Simulation summary

## Y2Ni2Sn (Immm), r2SCAN structure, axes a < b < c
r²SCAN with spin–orbit coupling + Boltzmann transport with a constant mean free path results
remark: not checked against measurements
three-axis-averaged transverse orbital Δρ/ρ(0) at Bℓ = 100 T nm (ℓ the mean free path): 1.4 %
three-axis-averaged transverse orbital Δρ/ρ(0) at Bℓ = 1000 T nm (ℓ the mean free path): 46 %
longitudinal orbital magnetoresistance Δρ/ρ at Bℓ = 100 T nm, averaged over three axes: 0.51 %
longitudinal orbital magnetoresistance Δρ/ρ at Bℓ = 1000 T nm, averaged over three axes: 13 %

## Al(N(CH3)2)Cl2 adsorbate on NiAl(110) with mixed Al/Ni termination
rev-vdW-DF2 results
ΔE_ZPE,ads: 0.03 eV
sum of net atomic Bader charges over the adsorbate: -0.29 e
ΔWF on adsorption, 0.94 nm² per adsorbate: -0.01 eV
upper end of the adsorbate's harmonic vibrational spectrum: 2999 cm^-1

## wurtzite CdSe (P63mc), interstitial Cu
HSE results
remark: a lower state may be missing; this method missed its lab check
highest stable defect charge state: 1 e
lowest stable net charge: 0.00 e

## Hf0.5Zr0.5O2:Y (6.25 cat%) in the monoclinic P21/c phase with compensating V_O on 1.56% of sites, clamped to the polar phase's (111) plane at +1% biaxial strain, in its own lowest orientation, one quasi-random Hf15Zr15Y2O63 cell
GGA-PBEsol results
remark: not checked against measurements; the monoclinic phase is strongly distorted
shortest pseudocubic lattice parameter: 5.103 Å
middle pseudocubic lattice parameter: 5.198 Å
longest pseudocubic lattice parameter: 5.409 Å

## Mo(110) under a methylated silica monolayer that faces it with 4 methyl groups per Si8O12 cell, a model of a low-k dielectric
rev-vdW-DF2 results
remark: not checked against measurements; an idealized interface
interfacial work of adhesion: 0.151 J m⁻²

## gas-phase reaction BiH2(SiMe3) → BiH + SiHMe3
CCSD(T)//PBE0-D3(BJ) results
remark: not checked against measurements; spin-orbit coupling is treated only roughly
enthalpy of reaction at 298 K: 38.7 kJ mol⁻¹

## HfCp(NMe2)3 adsorbed on TiN(111), with a full layer of O in the places of the next N, and H on one O in three, coverage 0.62 per nm², intact
r²SCAN+rVV10 results
remark: not checked against measurements; an idealized termination; at best metastable, as a reacted form is lower in r2SCAN+rVV10
adsorbate binding energy E_b (more negative = stronger binding): -1.00 eV

## the gas-phase reaction B(NMe2)2(OiPr) → B(NMe2)(OiPr) + NMe2
a collision-limit estimate on r²SCAN-D4//PBE0-D3(BJ) results
remark: not checked against measurements
log10 of the upper limit to the high-pressure-limit rate constant (s⁻¹) at 200 °C: -24.6
log10 of the upper limit to the high-pressure-limit rate constant (s⁻¹) at 300 °C: -16.7
log10 of the upper limit to the high-pressure-limit rate constant (s⁻¹) at 400 °C: -11.1

## antiparallel bilayer of ZrSe2 with its upper layer shifted 5/12 of the cell's long diagonal from AbC CbA stacking, under a vertical pressure of 8 GPa, sites lettered from the bottom, anions in capitals, AbC AcB is at 1/3
r²SCAN+rVV10 results
remark: not checked against measurements
energy (enthalpy) with respect to AbC AcB stacking: 33.32 meV per unit cell
interlayer separation measured between the facing planes of atoms: 2.631 Å
electrostatic potential difference (vacuum above minus vacuum below): 47.6 mV

## amorphous multicomponent oxide with In, Ga and Zn cations in a mole ratio of 1:3:6, Zn atom (bonded to 4 O; 3.30 Å from the defect) at an O vacancy holding one H (charge -1; as H on metal; the missing O was bonded to 1 Ga and 3 Zn; nearest metals Ga at 1.8 Å, Zn at 1.9 Å, Zn at 2.2 Å, Zn at 2.6 Å and Zn at 3.3 Å)
r²SCAN results
remark: not checked against measurements; a learned potential made the glass; metals trap two of the electrons, and in HSE06 such forms are almost never as stable as charge +1; without the cell's charged background, about 0.2 eV higher per unit of positive charge; with the core hole its sign may differ
initial-state Zn 1s core-level binding energy shift relative to the Zn average in the defect-free film: 0.06 eV
initial-state contribution to the Zn 1s binding energy shift, referenced to the same atom with no defect present: 0.15 eV

## first intermediate in the cleavage of the Ga–As bond of the GaAs cluster model GaCl2(H2O)-AsH2 by HBr in aqueous solution, 3 further explicit waters, etchant at 1 mol/L, its parts already together, a path on which the metal first binds the new group; at this point: with the bond whole and no new group other than water on the metal
B3LYP-D4/C-PCM results
distance between the central Ga and the leaving As: 2.452 Å

## gaseous ZnMe(OMe)⁺, doublet, cation of: methoxo(methyl)zinc
ωB97X-D3(BJ) results
vibrational zero-point energy: 2.026 eV